Formula	Case	Functional	Remark	Result
clean rutile SnO2(110)	O atom (in C5H7O2; bonded to C, and to Sn of the surface; one of 2 alike) of reacted acetylacetone (enol) (split into C5H7O2 (on Sn) and H (on O)), coverage = 0.78/nm2	r2SCAN ΔSCF on r2SCAN+rVV10 geometries	its lab check passed, but had no case like this; other products may be lower	EB(O 1s) (adsorbate-free surface E_vac = 0, calibrated to one experimental line) 537.73 eV; O 1s chemical shift referenced to the substrate's own O 1s line 0.79 eV; O 1s initial-state shift vs. the substrate line -0.01 eV; core-hole screening contribution to the O 1s BE shift relative to the substrate signal 0.80 eV
Y atom dissolved interstitially in amorphous Ta40W35Si25	seeded in the largest open-volume sites and relaxed, site-averaged	PBEsol on r2SCAN geometries	not checked against measurements; a learned potential made the glass	dissolution energy relative to bulk Y 2.10 eV
reaction SiH4* + Cl* → SiH3* + HCl* on Si-terminated MnP-type RhSi(011) (axes b < a < c) precovered with 8.8 Cl per nm²	periodic surface cell of 1.58 square nanometres	rev-vdW-DF2	this method missed its lab check on clean surfaces' barriers; DFT didn't follow the whole path	Ea relative to separately adsorbed reactants 0.90 eV; activation barrier for the back reaction starting from separately adsorbed products 1.36 eV
clean Mo(110)	band of the umbrella of CH3 bonded to In (one mode per cell) at the reacting site after the step InMe3 → InMe2* + Me*, slab model with a cell area of 1.1 nm²	r2SCAN+rVV10	such values missed their lab check in r2SCAN+rVV10; the product may have lower forms	harm. freq. 1155 cm-1; harmonic wavenumber with deuterium substituted for hydrogen 892 cm-1
clean anatase TiO2(101)	C atom (bonded to 2 C and N) of intact adsorbed aniline, coverage = 0.86/nm2	r2SCAN on r2SCAN+rVV10 geometries	-	net Bader charge of the carbon atom in the ground state 0.33 e; C Bader charge (core-hole state, incl. hole charge) -0.86 e; core-hole-induced increase in the adsorbate's Bader electron count (overestimates CT) 0.12
silicon-rich hydrogenated amorphous silicon nitride (SiN:H) with 13% H (modelled as Si52N56H16)	reaction Si-Si + HCl → Si-Cl + H-Si of one molecule with one Si-Si bond, at one 2.41 Å bond picked as typical, with the attacked Si bonded to 1 H, 2 N and 1 Si, and the leaving Si to 3 N and 1 Si at angles of 107°, 110° and 111° to the bond, in the product	r2SCAN+rVV10	the glass is a bond-switching model	interatomic distance between the attacked and leaving silicon atoms 4.37 Å; distance from the molecule-derived Cl to the attacked Si site 1.98 Å; separation between the incoming molecule's Cl and the transferred H 4.64 Å; interatomic distance between the departing Si and the migrating H 1.48 Å
wurtzite gallium nitride	complex of Zn replacing Ga and B replacing Ga, charge -1, atom: N with 1 B at 1.59 Å, 2 Ga at 1.96 to 1.97 Å and 1 Zn at 2.08 Å, 1.6 Å from the defect	DFT-r2SCAN	-	net Bader charge on N in the ground state -1.76 e; Δq_Bader(N) relative to the pristine bulk -0.15 e
H2 adsorbed on the silicon-terminated (112) face of tetragonal WSi2 already covered with 8.0 chlorine atoms per square nanometer	periodic surface cell of 1.24 square nanometres	RPBE//rev-vdW-DF2	the same calculation in rev-vdW-DF2 missed its lab check on clean surfaces; the surface itself rearranges; the layer has a lower arrangement that the search missed; may include a further rebuilding of the surface	ΔE_ads (negative for stable adsorption) 0.15 eV; change in adsorption energy relative to the clean surface (positive = weaker binding) 0.13 eV
polar orthorhombic (Pca21) HfO2 with Sr on 6.25% of the cation sites and Mo on 6.25% of the cation sites	stress-free, one quasi-random Hf28Sr2Mo2O64 cell	DFT-PBEsol	not checked against measurements; uncertain, as one strain is very soft	K_VRH 188 GPa; isotropic aggregate shear modulus, (GV + GR)/2 96 GPa
amorphous SiO2 with 4.1 OH/nm²	band of the Si-O stretch of OH bonded to Si (mixed with the motion of the slab's own bonds; the lower in wavenumber of 2 such; one mode per cell) at the reacting site after the step O-H* + O-HfI3* → (O)2HfI2* + HI (earlier: HfI4 binds at O-H and loses I as HI), slab model with a cell area of 1.5 nm²	DFT-PBEsol	such values missed their lab check in r2SCAN+rVV10; one small patch, and a learned potential made the glass; the product may have lower forms	harm. freq. 930 cm-1
Ir atom dissolved interstitially in amorphous TiO2	charge state +1, averaged over cells	DD-PBE0 on r2SCAN geometries	not checked against measurements; a learned potential made the glass	energy barrier to migrate 10 Å from the most stable site 2.57 eV
solid C3H9BF3P (SMILES C[P+](C)(C)[B-](F)(F)F)	crystal of discrete molecules packed in P21/m, 2 f.u. in the primitive cell	r2SCAN-D4//rev-vdW-DF2	the same calculation in rev-vdW-DF2 missed its lab check on differences between like compounds; melting and decomposition are ignored	log10 of the 25 °C saturation vapor pressure in Pa -0.7; log10 of the 50 °C saturation vapor pressure in Pa 0.6; log10 of the 100 °C saturation vapor pressure in Pa 2.6; log10 of the 150 °C saturation vapor pressure in Pa 4.1; T_subl at p_sat = 1 Torr 360 K
HBr adsorbed on bare α-Al2O3(1-102)	coverage 0.82 per nm², intact	HSE06-D3//r2SCAN+rVV10	not checked against measurements; at best metastable, as a reacted form is lower in r2SCAN+rVV10	binding energy to the surface (negative if bound) -0.63 eV
fifth transition state in the aqueous cleavage of the Ge-N bond of GeF3-NHGe(OH)3 (a cluster model of the oxidised surface of a nitride of Ge) by OH⁻	3 further explicit waters, etchant at 1 mol/L, associative path; at this point: Ge-N breaks	ωB97M-V/SMD//B3LYP-D4	-	Wiberg bond order (WBO) of the germanium–nitrogen bond to the leaving group 0.06; IAO net charge q(Ge) of the central atom 1.84 e; intrinsic atomic orbital (IAO) charge of the departing nitrogen -0.97 e
intermediate of the gas-phase reaction Hf(N(CH3)2)3Cp + Si(NH2)4 → Hf(N(CH3)2)2(NH2)Cp + Si(NH2)3(N(CH3)2)	singlet, with both the old and the new bonds; second reactant: a molecular model of an amino group; surface modeled: silicon nitride	ωB97X-D3(BJ)	-	scissile Hf–N bond distance 2.40 Å; Mayer bond order of the Hf–N bond broken in the reaction 0.43; scissile Si–N bond distance 1.81 Å; Mayer bond order of the Si–N bond broken in the reaction 0.96; d(Hf–N) for the bond formed by the reaction 2.41 Å; MBO(Hf–N) for the bond formed during the reaction 0.46
gas-phase ligand-exchange reaction VCl4 + Al(CH3)3 → V(CH3)Cl3 + Al(CH3)2Cl	-	transition-state theory with Eckart tunneling on r2SCAN-D4//ωB97X-D3(BJ)	not checked against measurements; part of the path wasn't followed, so the barrier may be higher; overstated, as the saddle lies below the reactants	log₁₀ of the second-order rate constant (cm³ molecule⁻¹ s⁻¹) in the infinite-pressure limit at 100 °C -12.6; log₁₀ of the second-order rate constant (cm³ molecule⁻¹ s⁻¹) in the infinite-pressure limit at 200 °C -13.0; log₁₀ of the second-order rate constant (cm³ molecule⁻¹ s⁻¹) in the infinite-pressure limit at 300 °C -13.2; log₁₀ of the second-order rate constant (cm³ molecule⁻¹ s⁻¹) in the infinite-pressure limit at 400 °C -13.3